First-principles data

a single Ni adatom on Cu(110) under 1.5% of biaxial compression was studied in transition-state theory on RPBE with r2SCAN+rVV10's prefactor (remark: not checked against measurements), where its jump rate per path in the next-easiest direction after the easiest at 25 °C equals 1.2e-12 s⁻¹, its jump rate per path in the next-easiest direction after the easiest at 100 °C equals 1.1e-07 s⁻¹, its jump rate per path in the next-easiest direction after the easiest at 250 °C equals 0.048 s⁻¹ and its jump rate per path in the next-easiest direction after the easiest at 400 °C equals 64 s⁻¹.